{"compound": "L12 Pt3Al", "system": "+2% biaxial strain in the (111) plane", "method": "HSE06", "computed band-gap energy [eV]": 0.00}
{"compound": "gallia", "space_group": "Pbca, No. 61", "method": "DD-RSH-CAM", "computed band-gap energy [eV]": 5.84, "experimental value": "Ga2O3 (β, C2/m): band gap 4.8 eV (298 K)"}
{"compound": "Ga4AlAsN6", "space_group": "R3, No. 146", "method": "DD-RSH-CAM", "computed band-gap energy [eV]": 1.77}
{"compound": "TiPd austenite", "system": "at 2.5 GPa", "method": "PBEsol", "computed band-gap energy [eV]": 0.00}
{"compound": "RbNa2Bi", "space_group": "Pmmn", "method": "PBEsol", "computed band-gap energy [eV]": 0.00}
{"compound": "In2GaSb3", "space_group": "C2/m, No. 12", "system": "Immm order", "method": "PBEsol", "computed band-gap energy [eV]": 0.00}
{"compound": "FePd6Pt", "space_group": "P4/mmm, No. 123", "method": "OFR2", "computed band-gap energy [eV]": 0.00}
{"compound": "Ta2Se3", "space_group": "P21/m, No. 11", "system": "-3% biaxial strain in the (001) plane", "method": "HSE06", "computed band-gap energy [eV]": 0.00}
{"compound": "AlGaS2Te", "space_group": "Pmm2, No. 25", "system": "+4.5% shear strain between [100] and [001]", "method": "HSE06", "computed band-gap energy [eV]": 3.18}
{"compound": "BaAl2HfO6", "space_group": "P4/mmm, No. 123", "method": "mBJ", "computed band-gap energy [eV]": 3.35}
{"compound": "SiGe7", "space_group": "P-4m2, No. 115", "system": "at 4.5 GPa", "method": "LMBJ", "computed band-gap energy [eV]": 0.94}
{"compound": "Mn4AlC2As", "space_group": "P-6m2", "system": "no spin", "method": "PBEsol+SOC", "computed band-gap energy [eV]": 0.00}
{"compound": "PbSbF5", "space_group": "Cc, No. 9", "method": "HSEsol", "computed band-gap energy [eV]": 5.48}
{"compound": "Sc2RuIr", "space_group": "Fm-3m, No. 225", "method": "LDA", "computed band-gap energy [eV]": 0.00}
{"compound": "Sc4As3S", "space_group": "Cmmm, No. 65", "system": "on the lattice of Sc4P3S", "method": "HSE06", "computed band-gap energy [eV]": 0.00}
{"compound": "Ni4AgCu", "space_group": "Amm2", "method": "PBEsol+DMFT", "computed band-gap energy [eV]": 0.00}
{"compound": "Ti2InN", "space_group": "R3m, No. 160", "method": "HSE06", "computed band-gap energy [eV]": 0.00, "experimental value": "Ti2InN (Cr2AlC type, P63/mmc): band gap 0 eV (a metal, no gap)"}
{"compound": "ZnMnGe", "space_group": "P4/nmm, No. 129", "system": "on the lattice of MgMnGe", "method": "PBEsol", "computed band-gap energy [eV]": 0.00}
{"compound": "YLuCl2Br4", "space_group": "C2", "method": "B1WC", "computed band-gap energy [eV]": 5.31}
{"compound": "Pb3Sn3S4Se2", "space_group": "P3m1, No. 156", "system": "-3% uniaxial strain along [11-20]", "method": "MS0", "remark": "doubtful: the gap is so narrow that the bands may be crossed or inverted", "computed band-gap energy [eV]": 0.14}
{"compound": "CsMg2Pb2As3", "space_group": "Pmmm, No. 47", "system": "on the lattice of CsMg2Cd2As3", "method": "PBEsol", "computed band-gap energy [eV]": 0.00}
{"compound": "Ta2NbW5", "space_group": "Fmm2, No. 42", "method": "HSE06", "computed band-gap energy [eV]": 0.00}
{"compound": "Cr3Fe", "space_group": "Cmcm, No. 63", "system": "-0.8% biaxial strain in the (001) plane", "method": "MVS", "remark": "doubtful", "computed band-gap energy [eV]": 0.00}
{"compound": "Ta5Cr3", "space_group": "P4/mmm, No. 123", "system": "on the lattice of Ta5Mo3", "method": "HISS", "computed band-gap energy [eV]": 0.00}
{"compound": "Mn4HgO5", "space_group": "I4/m, No. 87", "system": "spins ferromagnetic", "method": "rSCAN", "computed band-gap energy [eV]": 0.00}
{"compound": "Ti4Ru2NiAl9", "space_group": "P4mm", "system": "+3% uniaxial strain along [001]", "method": "HISS", "computed band-gap energy [eV]": 0.00}
{"compound": "TiBr2I2", "space_group": "Cmmm", "system": "+5.4% shear strain between [001] and [100]", "method": "SCAN", "computed band-gap energy [eV]": 0.55}
{"compound": "C8H6O2", "space_group": "P21/c, No. 14", "method": "HSE06+D3(BJ)", "computed band-gap energy [eV]": 3.78}
{"compound": "HfZr2S2Se4", "space_group": "P3m1", "method": "rev-vdW-DF2", "remark": "doubtful: two programs disagree under rev-vdW-DF2", "computed band-gap energy [eV]": 0.18}
{"compound": "BeHgGeSe4", "space_group": "I-4, No. 82", "method": "PBEsol+D3(BJ)", "computed band-gap energy [eV]": 0.91}
{"compound": "zirconium trisulphide", "space_group": "P21/m, No. 11", "method": "GFN1-xTB (tight binding)", "remark": "doubtful: it relaxed to a cell whose proportions differ from the given one's by over 8%", "computed band-gap energy [eV]": 1.05, "experimental value": "optical gap 2.08 eV (ZrSe3 type, single crystal, indirect exciton gap, E perpendicular to b, optical absorption)"}
{"compound": "NbVNi4", "space_group": "Pmmn, No. 59", "method": "HSE06", "computed band-gap energy [eV]": 0.00}